Crystal & Method & Modulus of rigidity (G) [GPa] & E [GPa] \\
\hline
cubic perovskite UKO3 & r2SCAN & 72 & 185 \\